## SrCo2PAs (I4mm)
rMS-RPBEl results
magnetic moment: 0.14 μB per atom

## Ni5Co4 (I4/mmm)
DFT (LDA) results
magnetic moment: 1.06 μB per atom

## Cr2FeSe4 (C2/m), (110)-oriented surface, thickness t = 17.0 Å
DFT-HSE06 results
remark: doubtful: the run may have ended in a false, metastable or unconverged electronic or spin state
magnetic moment: 1.09 μB per atom

## Ni6Fe (R-3), (11-20)-oriented surface, thickness t = 9.8 Å
DFT-HSE06 results
magnetic moment: 1.20 μB per atom

## NiV (P4/nmm), (001)-oriented surface, thickness t = 10.8 Å
r²SCAN+rVV10 results
magnetic moment: 0.52 μB per atom

## CoRbKF6 (F-43m)
DFT-r2SCAN results
magnetic moment: 0.56 μB per atom

## CdI2-type VBr2 (P-3m1)
HSE06+D3 results
remark: not the ground state
magnetic moment: 1.00 μB per atom

## Pd2Co5 (C2/m)
DFT-PBEsol results
magnetic moment: 1.31 μB per atom

## Fe2Rh6B (Fm-3m)
DFT-r2SCAN results
magnetic moment: 1.01 μB per atom

## CsCl-type CdTm
DFT-HSE06 results
magnetic moment: 0.81 μB per atom

## VS2 (Cmce), 2D form, layer number N = 1
mBEEF results
magnetic moment: 0.33 μB per atom

## L21 InPd2Mn, (110)-oriented surface, thickness t = 6.7 Å
DFT-HSE06 results
magnetic moment: 1.19 μB per atom

## tetragonal Heusler CoRh2Sb, (100)-oriented surface, thickness t = 7.9 Å
DFT-PBEsol results
magnetic moment: 0.51 μB per atom

## CuDyAs2 (P4/nmm)
DFT-PBEsol results
remark: doubtful: the run may have ended in a false, metastable or unconverged electronic or spin state
magnetic moment: 1.21 μB per atom

## Al5CuMn4 (P4/mmm), (110)-oriented surface, thickness t = 7.8 Å
DFT-r2SCAN results
magnetic moment: 1.31 μB per atom

## Fe5VTi4 (P4/mmm), (110)-oriented surface, thickness t = 8.2 Å
DFT-r2SCAN results
remark: doubtful
magnetic moment: 0.31 μB per atom

## MnHfO4 (P2/c), (010)-oriented surface, thickness t = 15.4 Å
HISS results
remark: not the ground state
magnetic moment: 0.50 μB per atom

## Mo2TaC, film, in (11-20) orientation,, thickness t ≈ 8 Å (ordered-cell indices), Cr substitution at the outermost Mo sites
DFT-PBEsol results
magnetic moment: 0.38 μB per atom

## ZnCoTi2 (P4/mmm), (110)-oriented surface, thickness t = 6.3 Å
r²SCAN+rVV10 results
magnetic moment: 0.13 μB per atom

## Sn4Co3Fe (Im-3m)
DFT-PBEsol results
magnetic moment: 0.38 μB per atom

## IrUSi3 (I4mm), (100)-oriented surface, thickness t = 6.2 Å
MS0 results
magnetic moment: 0.51 μB per atom

## K2MnI5 (I4mm), (100) surface, 12.5 Å film
DFT-HSE06 results
magnetic moment: 0.50 μB per atom

## Mn2TaGe (Fm-3m), (110)-oriented surface, thickness t = 6.2 Å
DFT-r2SCAN results
magnetic moment: 1.41 μB per atom

## InNi2Pu2 (P4/mbm), (100)-oriented surface, thickness t = 14.2 Å
DFT-PBEsol results
remark: not the ground state
magnetic moment: 2.09 μB per atom

## Co3U2Si (P6_3/mmc), (10-10)-oriented surface, thickness t = 8.7 Å
rVV10 results
magnetic moment: 0.21 μB per atom

## PtFe4 (I4/m), (110)-oriented surface, thickness t = 4.6 Å
DFT-PBEsol results
magnetic moment: 2.39 μB per atom

## Al4NiCo3Mn8 (P-43m)
DFT-PBEsol results
remark: doubtful
magnetic moment: 0.50 μB per atom

## VMgO3 (Cmcm), (010)-oriented surface, thickness t = 20.3 Å
DFT-HSE06 results
magnetic moment: 0.20 μB per atom

## FeCoPd4Ni5 (Cm)
optPBE-vdW results
magnetic moment: 0.83 μB per atom

## Ni6Fe5Ge, film, in (001) orientation,, thickness t ≈ 10 Å (ordered-cell indices), Co substitution at the outermost Fe sites
DFT-HSE06 results
magnetic moment: 1.42 μB per atom

## Co2W (Fd-3m)
HISS results
magnetic moment: 1.46 μB per atom

## MnAsSe4 (P-1)
HSE12s results
magnetic moment: 0.42 μB per atom